DFT results

Q: What does ωB97M-V/C-PCM//B3LYP-D4 with no outer waters give for the aqueous equilibrium [SiO(OH)3]⁻ + C7H6O3 ⇌ [Si(C7H4O3)(OH)3]⁻ + H2O (ligand, in any protonation state: salicylate) (remark: not checked against measurements, and ωB97M-V/SMD's mean absolute error on binding constants is 8.1 log units)?
A: The log10 of the equilibrium constant at 25 °C is 7.1.

Q: What does r2SCAN-D4/SMD//B3LYP-D4 with 12 explicit outer waters give for the aqueous equilibrium [SiO(OH)3]⁻ + HF ⇌ [SiF(OH)4]⁻ (remark: not checked against measurements, and ωB97M-V/SMD's mean absolute error on binding constants is 1.8 log units)?
A: The log10 of the equilibrium constant at 25 °C is 0.9.

Q: What does DLPNO-CCSD(T)/CBS//B3LYP-D4 plus ωB97M-V/SMD solvation with no outer waters and a literature proton hydration energy give for the aqueous-phase conversion of [ZrCl₃(OH)(H₂O)₂] to [ZrCl₄(H₂O)₂] with uptake of Cl⁻ and H⁺ and release of H₂O (remark: not checked against measurements, and ωB97M-V/SMD's mean absolute error on binding constants is 8.1 log units)?
A: The log10 of the equilibrium constant at 25 °C is 5.0.

Task: estimate the ωB97M-V/C-PCM//B3LYP-D4 with no outer waters result for the reaction of [Ge(OH)₄] with C₂H₅NO₂ in water to give [Ge(C₂H₄NO₂)(OH)₃] and H₂O (ligand, in any protonation state: acetohydroxamate) (remark: not checked against measurements, and ωB97M-V/SMD's mean absolute error on binding constants is 8.1 log units).
Answer: log10 of the equilibrium constant at 25 °C 2.7

Task: estimate the LC-ωPBE-D3(BJ)/SMD//B3LYP-D4 with no outer waters result for the aqueous equilibrium [Ti(OH)4(H2O)2] + HNO2 ⇌ [Ti(NO2)(OH)3(H2O)] + 2 H2O (ligand, in any protonation state: nitrite) (remark: not checked against measurements, and ωB97M-V/SMD's mean absolute error on binding constants is 8.1 log units).
Answer: log10 of the equilibrium constant at 25 °C 7.2

Q: What does ωB97M-V/C-PCM//B3LYP-D4 with no outer waters give for the reaction of [Ge(OH)₄] with C₂H₆O₂ in water to give [Ge(C₂H₅O₂)(OH)₃] and H₂O (ligand, in any protonation state: ethylene glycol) (remark: not checked against measurements, and ωB97M-V/SMD's mean absolute error on binding constants is 8.1 log units)?
A: The log10 of the equilibrium constant at 25 °C is -0.6.

Task: estimate the DLPNO-CCSD(T)/CBS//B3LYP-D4 plus ωB97M-V/SMD solvation with no outer waters and a literature proton hydration energy result for the aqueous equilibrium [Hf(OH)2(H2O)6]²⁺ + NO3⁻ + H⁺ ⇌ [Hf(NO3)(OH)(H2O)5]²⁺ + 2 H2O (ligand, in any protonation state: nitrate) (remark: not checked against measurements, and ωB97M-V/SMD's mean absolute error on binding constants is 8.1 log units).
Answer: log10 of the equilibrium constant at 25 °C 5.0

Q: What does ωB97M-V/SMD//B3LYP-D4 with 12 explicit outer waters give for the aqueous equilibrium [HfF3(OH)3]²⁻ + HF ⇌ [HfF4(OH)2]²⁻ + H2O (remark: not checked against measurements, and ωB97M-V/SMD's mean absolute error on binding constants is 1.8 log units)?
A: The log10 of the equilibrium constant at 25 °C is 9.8 and the standard Gibbs energy of reaction at 25 °C is -55.8 kJ/mol.

Q: What does ωB97M-V/SMD//B3LYP-D4 with 12 explicit outer waters give for [TiO(H₂O)₅]²⁺ + C₅H₈O₂ = [Ti(C₅H₇O₂)(OH)(H₂O)₃]²⁺ + 2 H₂O (aqueous) (ligand, in any protonation state: acetylacetonate) (remark: not checked against measurements, and ωB97M-V/SMD's mean absolute error on binding constants is 1.8 log units)?
A: The log10 of the equilibrium constant at 25 °C is 3.9 and the standard Gibbs energy of reaction at 25 °C is -22.5 kJ/mol.

Task: estimate the DLPNO-CCSD(T)/CBS//B3LYP-D4 plus ωB97M-V/SMD solvation with no outer waters result for the solution-phase reaction H₄SiO₄ + [SiO₂(OH)₂]²⁻ → H₂O + [SiO(H₂SiO₄)(OH)₂]²⁻ (solvent: water) (ligand, in any protonation state: silicate) (remark: not checked against measurements, and ωB97M-V/SMD's mean absolute error on binding constants is 8.1 log units).
Answer: log10 of the equilibrium constant at 25 °C 10.4

Task: estimate the PBE0-D3(BJ)/SMD//B3LYP-D4 with no outer waters result for the binding of HF to [TeO(OH)₂(H₂O)] in water to give [TeF(OH)₃(H₂O)] (remark: not checked against measurements, and ωB97M-V/SMD's mean absolute error on binding constants is 8.1 log units).
Answer: log10 of the equilibrium constant at 25 °C 6.0

Task: estimate the r2SCAN-D4/SMD//B3LYP-D4 with 12 explicit outer waters result for the aqueous equilibrium [AsO2(HO2)2]⁻ + H2O2 + H2O ⇌ [As(HO2)3(OH)3]⁻ (ligand, in any protonation state: peroxide) (remark: not checked against measurements, and ωB97M-V/SMD's mean absolute error on binding constants is 1.8 log units).
Answer: log10 of the equilibrium constant at 25 °C 0.4

Task: estimate the ωB97M-V/SMD//B3LYP-D4 with 12 explicit outer waters plus a DLPNO-CCSD(T) correction found without them result for VO₂(H₂O)₄+ + H₂O₂ = VO(O₂)(H₂O)₄+ + H₂O (aqueous) (ligand, in any protonation state: peroxide) (remark: not checked against measurements, and ωB97M-V/SMD's mean absolute error on binding constants is 1.8 log units).
Answer: log10 of the equilibrium constant at 25 °C 5.6

Q: What does r2SCAN-D4/SMD//B3LYP-D4 with 12 explicit outer waters give for the aqueous-phase conversion of [Ti(OH)₄(H₂O)₂] to [TiCl(OH)₃(H₂O)₂] with uptake of Cl⁻ and H⁺ and release of H₂O (remark: not checked against measurements, and ωB97M-V/SMD's mean absolute error on binding constants is 1.8 log units)?
A: The log10 of the equilibrium constant at 25 °C is 0.2.

Q: What does PBE0-D3(BJ)/SMD//B3LYP-D4 with no outer waters give for the reaction of [MoO₂(OH)₂(H₂O)] with C₆H₅NO₂ in water to give [MoO₂(C₆H₄NO₂)(OH)(H₂O)] and H₂O (ligand, in any protonation state: picolinate) (remark: not checked against measurements, and ωB97M-V/SMD's mean absolute error on binding constants is 8.1 log units)?
A: The log10 of the equilibrium constant at 25 °C is 4.7.

Q: What does r2SCAN-D4/SMD//B3LYP-D4 with 12 explicit outer waters give for the aqueous equilibrium [GeF2(OH)3]⁻ + HF ⇌ [GeF3(OH)2]⁻ + H2O (remark: not checked against measurements, and ωB97M-V/SMD's mean absolute error on binding constants is 1.8 log units)?
A: The log10 of the equilibrium constant at 25 °C is 2.5.

Q: What does ωB97M-V/SMD//B3LYP-D4 with 12 explicit outer waters plus a DLPNO-CCSD(T) correction found without them give for the aqueous equilibrium [Sb(OH)4]⁻ + C2H2O4 ⇌ [Sb(C2O4)(OH)2]⁻ + 2 H2O (ligand, in any protonation state: oxalate) (remark: not checked against measurements, and ωB97M-V/SMD's mean absolute error on binding constants is 1.8 log units)?
A: The log10 of the equilibrium constant at 25 °C is 16.5.

Q: What does ωB97M-V/SMD//B3LYP-D4 with no outer waters give for the exchange reaction HF + [TaF₂(OH)₄]⁻ ⇌ H₂O + [TaOF₃(OH)(H₂O)]⁻ in aq. solution (remark: not checked against measurements, and ωB97M-V/SMD's mean absolute error on binding constants is 8.1 log units)?
A: The log10 of the equilibrium constant at 25 °C is 9.8 and the standard Gibbs energy of reaction at 25 °C is -56.1 kJ/mol.

Q: What does r2SCAN-D4/SMD//B3LYP-D4 with 12 explicit outer waters give for the aqueous equilibrium [Ru(OH)4(H2O)2] + H2O2 ⇌ [Ru(HO2)(OH)3(H2O)2] + H2O (ligand, in any protonation state: peroxide) (remark: not checked against measurements, and ωB97M-V/SMD's mean absolute error on binding constants is 1.8 log units)?
A: The log10 of the equilibrium constant at 25 °C is 3.4.

Task: estimate the ωB97M-V/C-PCM//B3LYP-D4 with no outer waters and a literature proton hydration energy result for the reaction [HfCl₂(OH)₄]²⁻ + Cl⁻ + H⁺ ⇌ [HfCl₃(OH)₃]²⁻ + H₂O in aqueous solution (remark: not checked against measurements, and ωB97M-V/SMD's mean absolute error on binding constants is 8.1 log units).
Answer: log10 of the equilibrium constant at 25 °C 7.3

Q: What does r2SCAN-D4/SMD//B3LYP-D4 with 12 explicit outer waters give for the reaction of [MoO₂(OH)₂(H₂O)] with C₂H₅NO₂ in water to give [MoO₂(C₂H₄NO₂)(OH)(H₂O)] and H₂O (ligand, in any protonation state: acetohydroxamate) (remark: not checked against measurements, and ωB97M-V/SMD's mean absolute error on binding constants is 1.8 log units)?
A: The log10 of the equilibrium constant at 25 °C is 9.8.

Task: estimate the ωB97M-V/SMD//B3LYP-D4 with no outer waters result for [Ti(OH)₄(H₂O)₂](aq) + C₄H₆O₆ ⇌ [Ti(C₄H₄O₆)(OH)₂(H₂O)₂](aq) + 2 H₂O (ligand, in any protonation state: L-tartrate) (remark: not checked against measurements, and ωB97M-V/SMD's mean absolute error on binding constants is 8.1 log units).
Answer: log10 of the equilibrium constant at 25 °C 10.6 and standard Gibbs energy of reaction at 25 °C -60.8 kJ/mol

Q: What does PBE0-D3(BJ)/SMD//B3LYP-D4 with no outer waters give for the reaction of [WO₂F₂(H₂O)₂] with HF in water to give [WOF₃(OH)(H₂O)] and H₂O (remark: not checked against measurements, and ωB97M-V/SMD's mean absolute error on binding constants is 8.1 log units)?
A: The log10 of the equilibrium constant at 25 °C is 3.3.

Q: What does r2SCAN-D4/SMD//B3LYP-D4 with 12 explicit outer waters give for the aqueous equilibrium [Zr(OH)4(H2O)2] + H4SiO4 ⇌ [Zr(H3SiO4)(OH)3(H2O)2] + H2O (ligand, in any protonation state: silicate) (remark: not checked against measurements, and ωB97M-V/SMD's mean absolute error on binding constants is 1.8 log units)?
A: The log10 of the equilibrium constant at 25 °C is 3.8.

Task: estimate the r2SCAN-D4/SMD//B3LYP-D4 with 12 explicit outer waters result for [Ge(C₃H₃O₄)(OH)₃(H₂O)](aq) + C₃H₄O₄ ⇌ [Ge(C₃H₂O₄)₂(H₂O)₂](aq) + 2 H₂O (ligand, in any protonation state: malonate) (remark: not checked against measurements, and ωB97M-V/SMD's mean absolute error on binding constants is 1.8 log units).
Answer: log10 of the equilibrium constant at 25 °C 3.9

Q: What does PBE0-D3(BJ)/SMD//B3LYP-D4 with 12 explicit outer waters give for the aqueous equilibrium [Ta(H3SiO4)(OH)4(H2O)] + H4SiO4 ⇌ [Ta(H3SiO4)2(OH)3(H2O)] + H2O (ligand, in any protonation state: silicate) (remark: not checked against measurements, and ωB97M-V/SMD's mean absolute error on binding constants is 1.8 log units)?
A: The log10 of the equilibrium constant at 25 °C is -0.9.

Q: What does r2SCAN-D4/SMD//B3LYP-D4 with 12 explicit outer waters give for the aqueous-phase conversion of [WO₂Cl(OH)(H₂O)₂] to [WO₂Cl₂(H₂O)₂] with uptake of Cl⁻ and H⁺ and release of H₂O (remark: not checked against measurements, and ωB97M-V/SMD's mean absolute error on binding constants is 1.8 log units)?
A: The log10 of the equilibrium constant at 25 °C is -9.9.

Task: estimate the LC-ωPBE-D3(BJ)/SMD//B3LYP-D4 with no outer waters and a literature proton hydration energy result for the aqueous equilibrium [SnCl(OH)3(H2O)2] + Cl⁻ + H⁺ ⇌ [SnCl2(OH)2(H2O)2] + H2O (remark: not checked against measurements, and ωB97M-V/SMD's mean absolute error on binding constants is 8.1 log units).
Answer: log10 of the equilibrium constant at 25 °C 10.4

Task: estimate the ωB97M-V/SMD//B3LYP-D4 with no outer waters and a literature proton hydration energy result for the conversion of [TaO(OH)₄(H₂O)]⁻ to [TaOCl(OH)₃(H₂O)]⁻ in water that consumes one Cl⁻ and one H⁺ and releases one H₂O (remark: not checked against measurements, and ωB97M-V/SMD's mean absolute error on binding constants is 8.1 log units).
Answer: log10 of the equilibrium constant at 25 °C 8.8 and standard Gibbs energy of reaction at 25 °C -50.0 kJ/mol

Q: What does PBE0-D3(BJ)/SMD//B3LYP-D4 with 12 explicit outer waters give for the reaction [HfCl₃(OH)₃]²⁻ + Cl⁻ + H⁺ ⇌ [HfCl₄(OH)₂]²⁻ + H₂O in aqueous solution (remark: not checked against measurements, and ωB97M-V/SMD's mean absolute error on binding constants is 1.8 log units)?
A: The log10 of the equilibrium constant at 25 °C is 0.6.

Q: What does PBE0-D3(BJ)/SMD//B3LYP-D4 with no outer waters give for [NbO(OH)₃(H₂O)₂](aq) + C₂H₂O₄ ⇌ [NbO(C₂O₄)(OH)(H₂O)₂](aq) + 2 H₂O (ligand, in any protonation state: oxalate) (remark: not checked against measurements, and ωB97M-V/SMD's mean absolute error on binding constants is 8.1 log units)?
A: The log10 of the equilibrium constant at 25 °C is 8.8.

Task: estimate the ωB97M-V/C-PCM//B3LYP-D4 with no outer waters result for the reaction of [Ti(OH)₄(H₂O)₂] with C₇H₆O₂ in water to give [Ti(C₇H₅O₂)(OH)₃(H₂O)₂] and H₂O (ligand, in any protonation state: benzoate) (remark: not checked against measurements, and ωB97M-V/SMD's mean absolute error on binding constants is 8.1 log units).
Answer: log10 of the equilibrium constant at 25 °C 5.0